DFT results

TiMoS2Te2 (space group P-6m2, No. 187), In_Mo, substitution level 1/4 by vdW-DF-cx → density of states within about 0.4 eV of the Fermi level 0.688 states/eV per atom
Cu3PS4 (space group P-43m, No. 215), P_Cu^{×}, 32-atom supercell by AM05 → density of states within about 0.4 eV of the Fermi level 0.116 states/eV per atom
ErAuCu4 (space group F-43m), Lu substituting for Er, 1 in 4 by DFT (PBEsol) → density of states within about 0.4 eV of the Fermi level 1.014 states/eV per atom, spin polarisation near the Fermi level -53.24 %, net spin moment of the cell 7.489 μB, largest spin moment on one atom 2.604 μB
HfTi2In (space group P4/mmm), Pb substituting for In, 1 in 8 by HSE06 hybrid DFT → density of states within about 0.4 eV of the Fermi level 0.816 states/eV per atom